First-principles data

Q: What does r²SCAN give for Zr3IrCoNiAl3 (P-6) (+2.4% biaxial strain in the (0001) plane)?
A: The D(E) averaged from about 0.2 eV below to about 0.2 eV above EF is 0.471 states/eV per atom and the mean in-plane stress (negative in compression) is 2.710 GPa.

Task: estimate the HSE result for C3NbTa5 (P31m, trigonal) (using the Hf5NbC3 cell parameters).
Answer: D(E) averaged from about 0.2 eV below to about 0.2 eV above EF 0.259 states/eV per atom

Q: What does GGA-PBEsol give for Al2BeP2 (P6_3/mmc, hexagonal)?
A: The D(E) averaged from about 0.2 eV below to about 0.2 eV above EF is 0.097 states/eV per atom.

Q: What does GGA-PBEsol give for Fe5CoNi (R3m) (+4.5% biaxial strain in the (10-10) plane) (remark: doubtful: the cells may be in different spin or electronic states, so their differences needn't come from the stated change)?
A: The D(E) averaged from about 0.2 eV below to about 0.2 eV above EF is 1.232 states/eV per atom, the spin polarisation of the electronic states near the Fermi level is -18.51 %, the max. atomic spin moment ms is 2.294 μB, the E_strain is 21.96 meV atom⁻¹ and the mean in-plane stress (negative in compression) is 2.742 GPa.

Q: What does TM give for AuFe4Mo (F-43m, cubic) (biaxial ε∥ = -1%, (001) plane) (remark: doubtful)?
A: The D(E) averaged from about 0.2 eV below to about 0.2 eV above EF is 0.709 states/eV per atom, the spin polarisation of the electronic states near the Fermi level is 1.67 % and the max. atomic spin moment ms is 1.834 μB.

Q: What does GGA-PBEsol give for Fe3Mn2Pt5 (P4/mmm, tetragonal) (using the Mn2Fe3Ni5 cell parameters) (remark: doubtful)?
A: The D(E) averaged from about 0.2 eV below to about 0.2 eV above EF is 1.097 states/eV per atom, the spin polarisation of the electronic states near the Fermi level is -7.52 %, the polycrystalline shear modulus in the Voigt-Reuss-Hill approximation is 284.5 GPa, the Young's modulus (Voigt–Reuss–Hill average) is 723.3 GPa, the elastic constant C11 is 1189 GPa and the elastic constant C12 is 170.6 GPa.

Task: estimate the r²SCAN result for RuSn2 (I4/mcm) (-0.8% uniaxial strain along [100]).
Answer: D(E) averaged from about 0.2 eV below to about 0.2 eV above EF 0.585 states/eV per atom, E_strain 0.729 meV atom⁻¹ and stress along the uniaxial loading direction (positive for tension) -1.480 GPa

Q: What does GGA-PBEsol give for Co3Fe4 (I4/mmm, tetragonal) (at a pressure of 4 GPa)?
A: The D(E) averaged from about 0.2 eV below to about 0.2 eV above EF is 0.768 states/eV per atom, the spin polarisation of the electronic states near the Fermi level is -60.70 % and the max. atomic spin moment ms is 2.666 μB.

Q: What does HSE give for Ge2LaTa2 (I4/mmm, tetragonal)?
A: The D(E) averaged from about 0.2 eV below to about 0.2 eV above EF is 0.225 states/eV per atom.

Q: What does LAK give for ScRuZn5 (P4/mmm)?
A: The D(E) averaged from about 0.2 eV below to about 0.2 eV above EF is 0.550 states/eV per atom.

Task: estimate the GGA-PBEsol result for RhPtNiGa (F-43m) (+2.25% biaxial strain in the (110) plane, other dimensions held).
Answer: D(E) averaged from about 0.2 eV below to about 0.2 eV above EF 1.180 states/eV per atom, average vF 1.829 10⁵ m/s, spin polarisation of the electronic states near the Fermi level -67.39 %, max. atomic spin moment ms 0.604 μB, MAE (positive for easy axis) 0.005 meV atom⁻¹ and K_MCA (> 0 for an easy axis) 0.061 MJ/m³

Q: What does HSE give for Ag (Im-3m, cubic) (+2.4% axial strain in the [001] direction)?
A: The D(E) averaged from about 0.2 eV below to about 0.2 eV above EF is 0.243 states/eV per atom and the average vF is 16.05 10⁵ m/s.

Task: estimate the HISS result for Eu2MgZnAl6 (C222) (-1.5% biaxial strain in the (100) plane).
Answer: D(E) averaged from about 0.2 eV below to about 0.2 eV above EF 0.221 states/eV per atom, spin polarisation of the electronic states near the Fermi level -2.32 %, max. atomic spin moment ms 6.992 μB, E_strain 4.412 meV atom⁻¹ and mean in-plane stress (negative in compression) -2.175 GPa

Task: estimate the rMS-RPBEl result for full-Heusler ZrCo2Ga (Fm-3m) (+2% biaxial strain in the (001) plane).
Answer: D(E) averaged from about 0.2 eV below to about 0.2 eV above EF 0.388 states/eV per atom, average vF 3.511 10⁵ m/s, spin polarisation of the electronic states near the Fermi level 87.33 %, max. atomic spin moment ms 0.728 μB, E_strain 8.578 meV atom⁻¹ and mean in-plane stress (negative in compression) 4.756 GPa

Task: estimate the r2SCAN+D3(BJ) result for Bi2Hf6Sn (P-62m, hexagonal) (uniaxial ε_[0001] = +3%, ε⊥ = 0).
Answer: D(E) averaged from about 0.2 eV below to about 0.2 eV above EF 0.358 states/eV per atom

Task: estimate the LAK result for MoIr3Pt4 (I4/mmm) (on the lattice of MoCo3Pt4).
Answer: D(E) averaged from about 0.2 eV below to about 0.2 eV above EF 1.069 states/eV per atom